According to HSE06 on r2SCAN geometries, a Ga atom (bonded to 5 O; 3.36 Å from the defect) at an O vacancy holding one H (charge +1; as H on metal; the missing O was bonded to 3 In; nearest metals In at 2.0 Å, In at 2.1 Å, In at 2.3 Å, Zn at 2.8 Å and Ga at 3.3 Å) in amorphous In-Ga-Zn oxide (In:Ga:Zn = 3:1:1) (remark: such values missed their lab check; a learned potential made the glass; includes a lasting rearrangement of the glass) has a ⁷¹Ga quadrupole coupling C_Q (eQV_zz/h) of 10.9 MHz. According to r2SCAN+rVV10, a surface O atom (bonded to Al, and to Ti of the adsorbate; 0.1 Å below the adsorbate-free surface's top heavy atom) beside the adsorbed product of the step O-H* + TiCl4 → O-TiCl3* + HCl on amorphous Al2O3 with 7.2 OH per nm² (coverage 0.90 per nm²) (remark: one small patch, and a learned potential made the glass; the surface is metastable, as it has a lower form; the product may have lower forms) has a r(O-Al) of 1.79 Å and a length of the O-Ti bond to the adsorbed species of 1.70 Å.